DFT results

| crystal | case | method | mean length of its Si-Si bonds to the surface (before the kick) [Å] | Si-Cl bond length within the group (before the kick) [Å] | total Bader charge of the group before recoil [e] |
|---|---|---|---|---|---|
| H/Si(111) (initially one H atop each surface Si) with 5.2 × 10¹⁴ cm⁻² of the H replaced by Cl | recoil ejection of SiCl from the surface, entire SiCl fragment knocked perpendicularly away from the surface, initially held by 3 Si–Si bonds with its Si atom 2.07 Å lower than the highest atom, lateral cell area 1.15 nm², 0 K | r²SCAN | 2.35 | 2.07 | -0.24 |